Calculated properties

Q: What does LDA give for TlAlSb2 [P-4m2] (+3% shear strain between [100] and [001])?
A: The energy relative to the unstrained cell is 2.492 meV/atom and the shear stress is 0.829 GPa.